A nearest-neighbor H_i–C_O pair in hafnium zirconate [Pc, monoclinic] (polar orthorhombic phase, alternating Hf/Zr (001) layers, charge state +1, O site coordinated by 2 Zr (2.04–2.16 Å) and 1 Hf (2.13 Å)) was studied in r2SCAN, where its atoms-in-molecules (AIM) charge of one oxygen atom 1.8 Å from the defect's center equals -1.20 e, its atoms-in-molecules (AIM) charge of one zirconium atom 2.3 Å from the defect's center equals 2.49 e, its atoms-in-molecules (AIM) charge of one oxygen atom 2.4 Å from the defect's center equals -1.33 e, its atoms-in-molecules (AIM) charge of one hafnium atom 2.4 Å from the defect's center equals 2.56 e, its mean Bader charge per atom for 2 O atoms lying 2.6 Å from the defect center equals -1.33 e and its atoms-in-molecules (AIM) charge of one oxygen atom 2.7 Å from the defect's center equals -1.34 e. Fe on In's site in bixbyite In2O3 [Ia-3] (charge +2, spin 3/2, on the In site with 6 O at a mean 2.18 Å, about S6 symmetry, nucleus: O with 4 In at 2.11 to 2.25 Å, 4.02 Å from the atom with the most spin, mean of 6 alike) was studied in r²SCAN on HSE06 geometries, where its ¹⁷O quadrupolar coupling constant C_Q equals 1.74 MHz and its N↑ − N↓ in the atom's Voronoi cell equals 0.003 electrons. interstitial O in amorphous In-Ga oxide (In:Ga = 1:5) (charge -1, with O bonded to Ga at 1.89 Å, In at 2.16 Å) was studied in r2SCAN (remark: a learned potential made the glass), where its Bader charge q_Bader of that O equals -0.85 e. Within DLPNO-CCSD(T)/CBS//B3LYP-D4 plus ωB97M-V/SMD solvation, the aqueous reaction with reactants Si(OH)(NH2)(SiH3)2 and H2O2 and products Si(OH)(NH2)(SiH3)(OSiH3) and H2O (1 molar in pure water, molecules treated as undissociated, explicit solvent omitted) (remark: checked against only a few measurements) is found to have a free energy of reaction ΔG_r (T = 25 °C) of -549.2 kJ mol⁻¹. Within HSE06 on r²SCAN+rVV10 geometries, ZrO2:Sc (Pca2₁, 6.25% cation-site substitution, 1.56% of O sites vacant for charge balance) (Zr30Sc2O63 SQS supercell, one configuration, matched to the polar phase's (111) plane at -2% biaxial strain, own lowest-energy orientation) (remark: not checked against measurements) is found to have a relative energy (polar Pca2_1 film = 0) of -1.1 meV per formula unit. C on Al's site next to interstitial H in α-Al2O3 [R-3c] (charge 0, atom: Al with 6 O at 1.77 to 2.23 Å, 2.7 Å from the defect) was studied in r²SCAN ΔSCF (remark: such values missed their lab check, which had only other elements), where its Al 2p BE shift vs. pristine crystal equals 0.00 eV, its initial-state contribution to the Al 2p core-level shift relative to the perfect crystal equals -0.01 eV and its final-state relaxation contribution to the Al 2p BE shift from the perfect-lattice value equals 0.01 eV. Within DD-r²SCAN + one-dimensional multiphonon theory with HSE06 coupling, interstitial C in beta-Ga2O3 [C2/m] (net spin 0 μB at charge +4 and 1 μB at charge +3) (remark: one charge is never the lowest (negative U); from an extrapolated curve; near or past the s-wave limit, so it only shows fast capture; such values missed their lab check badly, and real capture can be far faster) is found to have an electron capture cross section by direct multiphonon emission at 300 K for the defect in charge state +4 of 4.5e-12 cm². Within r²SCAN+rVV10, Si2H6 adsorbed at the hydroxylated (111) facet of bixbyite-structured Y2O3 bearing 3.1 bridging OH groups per nm² (molecular adsorption, coverage 0.52 nm⁻²) (remark: not checked against measurements) is found to have a binding energy to the surface (negative if bound) of -1.19 eV. The reaction SiMe3(NMe2) → SiMe3* + NMe2* (SiMe3(NMe2) = (dimethylamino)trimethylsilane) on a-HfO2 surface covered with fluorine at 6.7 atoms/nm² (1.19 nm² supercell, gas pressure 10 Pa) was studied in transition-state theory on ωB97M-V//r²SCAN+rVV10 (remark: r2SCAN+rVV10 missed its lab check on sticking probabilities; a lower path may exist; one patch of a glass that a learned potential made; the product can fall back, so it assumes a further step that takes 1 s; the slab has a lower form; with estimated vibrations), where its base-10 logarithm of the per-site net rate in s⁻¹ at 150 °C, assuming no competing reactions equals -5.7, its base-10 logarithm of the per-site net rate in s⁻¹ at 250 °C, assuming no competing reactions equals -4.5, its base-10 logarithm of the per-site net rate in s⁻¹ at 350 °C, assuming no competing reactions equals -6.2 and its base-10 logarithm of the per-site net rate in s⁻¹ at 450 °C, assuming no competing reactions equals -7.5. Within PBEsol on r²SCAN geometries, fluorine on a sulfur site at an I2-type (0001) stacking fault in cadmium monosulfide [P63mc, hexagonal] (net charge +1 e) (remark: not checked against measurements) is found to have a dopant segregation energy at the site closest to the fault plane, taken from the side of the polar fault with the lower dopant energy, negative values meaning segregation is favored of 0.048 eV and a dopant segregation energy at the most favorable site near the fault, taken from the side of the polar fault with the lower dopant energy, negative values meaning segregation is favored of 0.001 eV. a 3-atom Mo cluster on bare β-Si3N4(0001) was studied in r²SCAN+rVV10 (remark: the surface is metastable, as it has a lower form; this method missed its lab check; reactions weren't searched for, so a lower one may exist), where its energy of the configuration with broken surface bonds relative to the lowest-energy intact one equals -0.03 eV. Within r2SCAN, N_O in amorphous In-Ga-Zn-O (In:Ga:Zn = 3:1:1) (threefold O site in the pristine host, with Zn at 1.92 Å and In at 2.06 and 2.08 Å) (remark: a learned potential made the glass; not checked against measurements, and a related check on crystals missed; a single hole may be bound too weakly; one site in one model) is found to have a defect correlation energy U_eff of 0.33 eV. Within PBE0-D3(BJ)//ωB97X-D3(BJ), Cl⁺ fragment ion production via e⁻ + RhCl2Br → RhClBr + Cl⁺ + 2e⁻ in the gas phase (remark: not checked against measurements; a ground state's spin is unsure) is found to have a thermodynamic threshold (T = 0 K) of 15.06 eV. Within r2SCAN, an O atom (bonded to 2 In and 1 Ga; 3.99 Å from the defect) at interstitial H (charge -1; as H on metal; nearest metals In at 1.8 Å, Zn at 2.7 Å, Zn at 2.7 Å, Ga at 2.9 Å and Ga at 3.3 Å) in amorphous InGaZnO4 with a low mass density of 5.24 g cm⁻³ (remark: not checked against measurements; a learned potential made the glass; usually not the lowest form at this charge; without the cell's charged background, about 0.2 eV higher per unit of positive charge; with the core hole its sign may differ) is found to have an initial-state O 1s core-level binding energy shift relative to the O average in the defect-free film of -0.36 eV and an initial-state ΔBE(O 1s) vs. the same atom without the defect of 0.01 eV. Within CCSD(T)//ωB97X-D3(BJ), the reaction SeH(CF3)(g) + e⁻ → SeH(g) + CF3⁺(g) + 2e⁻ (remark: not checked against measurements) is found to have a thermodynamic threshold (T = 0 K) of 11.75 eV. Within PBEsol, a nearest-neighbor Vac_Ru–Si_Ru pair in elemental ruthenium (at the lowest point of the migration energy curve) (remark: a rival form or path lies close; this method missed its lab check) is found to have an algebraically smallest eigenvalue of P_ij, the elastic dipole tensor (positive if the crystal expands) of -12.9 eV, a middle principal value of the elastic dipole tensor P_ij (positive = expands the crystal) of -10.8 eV and a P_1 (elastic dipole principal values ordered P_1 ≥ P_2 ≥ P_3, positive for dilatation of the crystal) of -7.5 eV. the gas-phase reaction Ti(NMe2)3(OSiH3) → Ti(NMe2)2(OSiH3) + NMe2 was studied in a collision-limit estimate on CCSD(T)//PBE0-D3(BJ) (remark: not checked against measurements), where its maximum possible log10 k∞ at 200 °C, k∞ in s⁻¹ equals -17.6, its maximum possible log10 k∞ at 300 °C, k∞ in s⁻¹ equals -11.0 and its maximum possible log10 k∞ at 400 °C, k∞ in s⁻¹ equals -6.3. (cyclopentadienyl)tris(dimethylamido)hafnium adsorbed on a full inhibitor layer of trimethoxy(phenyl)silane (bound by SiPh(OMe)3 + H* → SiC8H11O2* + CH4O; 2.1 per nm²) on amorphous SiO2 with 4.1 OH/nm² (1.45 nm² surface unit cell) was studied in optB88-vdW//r²SCAN+rVV10 (remark: not checked against measurements; one patch of a glass that a learned potential made; the slab has a lower form), where its molecular E_ads, negative for exothermic adsorption equals -1.01 eV. Within RPBE//rev-vdW-DF2, loss of a C atom from CCO* to the Mo(321) surface, leaving CO* + C* is found to have a reaction barrier measured from the adsorbed reactant of 0.85 eV. A nearest-neighbor Vac_O–Vac_O pair in zinc monoxide (charge +1, spin 1/2, about C1 symmetry, nucleus: Zn with 3 O at 1.93 to 1.94 Å, 3.35 Å from the atom with the most spin) was studied in PBEsol on HSE06 geometries (remark: this charge is never the stable one), where its quadrupole coupling constant of ⁶⁷Zn equals 45.3 MHz and its N↑ − N↓ in the atom's Voronoi cell equals 0.132 electrons. One As atom replacing one Si atom at the (4,2)-type single Shockley SF on (0001) in carborundum [P63mc, hexagonal] (6H, Zhdanov sequence towards the Si face, q = +1) was studied in r2SCAN (remark: not checked against measurements), where its dopant segregation energy at the site closest to the fault plane, taken from the side of the polar fault with the lower dopant energy, negative values meaning segregation is favored equals 0.050 eV and its dopant segregation energy at the most favorable site near the fault, taken from the side of the polar fault with the lower dopant energy, negative values meaning segregation is favored equals 0.003 eV. Within PBE0-D3(BJ), gaseous PtCl2(cod) (cod: 1,5-cyclooctadiene) is found to have a μ of 8.44 D, an E_HOMO of -7.23 eV, a calculated energy difference between the LUMO and the HOMO of 5.55 eV, a zero-point energy (ZPE) of 491.6 kJ mol⁻¹, a standard molar entropy at 298 K of 442 J/(mol K) and a strongest infrared absorption peak, harmonic wavenumber of 3083 cm^-1. Within B2GP-PLYP-D3(BJ)//ωB97X-D3(BJ), gaseous WCl2(NH2) (name: amidodichlorotungsten) (remark: the doublet is spin-contaminated, so the true gap may differ much) is found to have an electronic energy difference E(doublet) − E(quartet) of 0.43 eV. a C dangling bond (backed by three Si) with added Cl near the interface of SiO2 on the polar faces of 4H-SiC (0.9 Å into the 4H-SiC from interface 2, the C face, (000-1), of 4H-SiC against SiO2) was studied in r2SCAN (remark: one site in one model; the site was built around H, so may be tight; a lower structure may be missing; not checked against measurements), where its detachment energy of chlorine as a free atom, with the charge state staying at 0 equals 2.34 eV, its Cl binding energy E_b (vs. free atom, positive = bound, E_F at the 4H-SiC VBM) equals 2.34 eV, its energy cost of removing the bound Cl as a free atom with E_F at mid-gap of 4H-SiC equals 2.34 eV and its binding energy with respect to free atomic chlorine for a Fermi level at the 4H-SiC conduction-band edge (positive means favourable) equals 1.18 eV. dissociation of adsorbed Al(C2H5)I into Al(C2H5)* and I* on Al-terminated Al3Ti(110) was studied in RPBE//rev-vdW-DF2 (remark: the top lies below the separated reactants or products), where its reaction barrier measured from the adsorbed reactant equals 0.04 eV. H2SO4-induced splitting of MoO2(OH)-OMoO2OH (MoO3 model cluster) at its Mo–O bond under aqueous conditions (microsolvated by 3 additional H2O, c(preassociated etchant) = 1 mol/L, entering ligand first adds to the metal center) was studied in r²SCAN-D4/SMD//B3LYP-D4 (remark: this method missed its lab check; includes the metal's uptake of water; the metal may hold too few waters; forms with a further bridge, which can be much lower, were left out), where its G(reactant complex) − G(separated reactants) at 25 °C equals 2.7 kJ mol⁻¹, its Gibbs free energy of the first transition state (Mo-O bond formation) relative to the separated reactants at 25 °C equals 30.2 kJ mol⁻¹, its free energy at 25 °C of the intermediate with the bond unbroken and a new non-aqua ligand on the metal centre, relative to the isolated reactants equals -11.2 kJ mol⁻¹ and its relative Gibbs energy of the post-reaction complex (25 °C, separated reactants as zero) equals 30.7 kJ mol⁻¹. Within BEEF-vdW on rev-vdW-DF2 geometries, an ordered monolayer of the alkyne C20H38 (Ge-H* + R-C≡CH → Ge-CH=CHR*, R = octadecyl) on Ge(100)-(2×1), with one H on each dimer atom (3.13 molecules per nm², 1 per cell) (remark: this kind of calculation missed its lab check; such changes were mostly too negative) is found to have a work function change upon coating (vacuum level shift, no band bending) of -0.79 eV. Within LDA, bismuth-doped TiO2 anatase (2 Bi in place of titanium and 1 vacant oxygen site in 16 formula units) (energetically most favorable arrangement found, stress-free cell (P-1), referred to ideal anatase axes with a ≤ b, mechanically clamped single-domain response at 0 K) (remark: the same calculation in r2SCAN+rVV10 missed its lab check; the anatase cell is partly reconstructed) is found to have a relative permittivity ε_r in the b direction from the D–E chord between ±1 MV/cm of 55.4, a ΔP_b from 0 to 1 MV/cm (E ∥ b) of 4.82 μC cm⁻² and an ESD at 1 MV/cm along b of 2.64 J/cm³. HfCl4 adsorbed on amorphous Si2N2O surface terminated with 1.7 NH2, 3.4 OH and 3.4 NH groups per nm² (1.18 nm² surface unit cell) was studied in transition-state theory on HSE06-D3(BJ)//r²SCAN+rVV10 (remark: not checked against measurements; includes a surface proton's move; one patch of a glass that a learned potential made; the slab has a lower form), where its activation energy for molecular desorption from the Arrhenius equation at 250 °C equals 1.94 eV, its log10 of the rate coefficient for molecular desorption in s⁻¹ at 150 °C equals -5.2, its log10 of the rate coefficient for molecular desorption in s⁻¹ at 250 °C equals -0.8, its log10 of the rate coefficient for molecular desorption in s⁻¹ at 350 °C equals 2.2 and its log10 of the rate coefficient for molecular desorption in s⁻¹ at 450 °C equals 4.3. Ir growth on Ir(111) by thermal ALD with alternating pulses of Ir(C2H4)2(acac) and CH3CH(CH3)OH (doses: 10 Pa for 2 s then 100 Pa for 10 s, with 5 s purges, acac: acetylacetonate) was studied in a mean-field microkinetic model on r²SCAN+rVV10//rev-vdW-DF2 (worse than guessing on published processes) (remark: this model missed its lab check; the model has no sink for the precursor's carbon, so any that stays limits growth; no growth of Ir, with solid C favoured; that may be false, as this functional puts deposition too far uphill; not yet steady), where its net Ir deposition per ALD cycle at 100 °C equals 0.00 atoms/nm². Within PBEsol on HSE06 geometries, Tl on Si's site in diamond cubic Si [Fd-3m] (charge 0, spin 1/2, about C3v symmetry, nucleus: Si with 4 Si at 2.35 to 2.36 Å, 7.89 Å from the atom with the most spin, mean of 3 alike) (remark: probably depends on the cell's size; the isotropic part lacks core polarization) is found to have an isotropic hyperfine constant a(²⁹Si) of -2.06 MHz and an anisotropic ²⁹Si hyperfine constant b (A∥ = a + 2b) of -1.42 MHz. oxygen vacancy (V_O) in amorphous indium gallium zinc oxide with In:Ga:Zn = 10:1:1 (averaged over O sites coordinated by 2 In, 1 Ga and 1 Zn) was studied in r2SCAN (remark: a learned potential made the glass; not checked against measurements), where its relative energy with respect to the average oxygen site, charge +2 equals 0.30 eV.